Calculated properties

[GGA-PBEsol] Sr2Pt3AuSi4 [#115], Li on the Au site (Li_{Au}), 1 in every 4 substituted: substitution energy = 0.09 eV
[r2SCAN+SOC] Ta3Nb2C2N3 [#156], Ru on the Ta site (Ru_{Ta}) (site 1 of 3), 1 in every 12 substituted (remark: doubtful: it includes the strain energy of another functional's geometry): substitution energy = 1.23 eV
[HSE] ordered Zn2Sn0.5Ge0.5O4 [#119], Bi on the Zn site (Bi_{Zn}), 1 in every 8 substituted (remark: doubtful: it includes the strain energy of another functional's geometry): substitution energy = 3.56 eV
[r²SCAN] Y5ScN6 [#12], La on the Y site (La_{Y}) (site 3 of 3), 1 in every 15 substituted: substitution energy = 1.59 eV